DFT-PBEsol run on IrSn [P-3m1, no. 164], Mg_{Sn}, sublattice concentration 1/18 finished: N(E) within ~0.4 eV of EF = 0.461 states/eV per atom